First-principles data

We ran r²SCAN on Li4SrBi2 [R-3m] and found that its unit cell dimension a is 4.811 Å and its c-axis length is 25.78 Å.
We ran GGA-PBEsol on Au incorporated on the Pt sublattice in HfCoPt2 [P4/mmm] (6.25% Au doping) and found that its unit cell dimension a is 3.865 Å, its c-axis length is 3.933 Å, its avg. dopant–NN distance (12 neighbors) is 2.768 Å and its lattice volume change on a per-atom basis is 0.341 %.